Simulation summary

Calculations on bismuth indium gallium oxide (BiIn2GaO6) (R3, #146) with MACE-MPA-0+D3(BJ) (machine-learned potential) yield a volume of 12.8 A^3/atom.
Calculations on Hg3S2Se (P-3m1, #164) with PET-OMAD-S (machine-learned potential) yield a volume of 21.0 A^3/atom.
Calculations on ordered Ta0.5Nb0.5HfSi2 (Pmmm, #47) with PET-MAD-S 1.6 (machine-learned potential) yield a volume of 16.6 A^3/atom.
With GFN1-xTB (tight binding), we obtain for ordered Ge0.25Si0.75 (P-4m2, #115) ((001)-plane biaxial strain: -1.5%) a volume of 22.2 A^3/atom.
Calculations on Ag5NiSn2 intermetallic (Pmm2, #25) with DFT (LDA) yield a volume of 16.6 A^3/atom.
With SevenNet-0 (machine-learned potential), we obtain for NbO6SbSn2 (P4/mmm, #123) a volume of 14.5 A^3/atom.
With PET-OMat-S+D3(BJ) (machine-learned potential), we obtain for ordered AlTe0.5Se0.25S0.25 (P3m1, #156) (under 1 GPa) a volume of 25.7 A^3/atom.
With PET-OMat-S (machine-learned potential), we obtain for ordered Ta0.5Nb0.5P (P-6m2, #187) ((0001)-plane biaxial strain: +2.25%) a volume of 16.6 A^3/atom.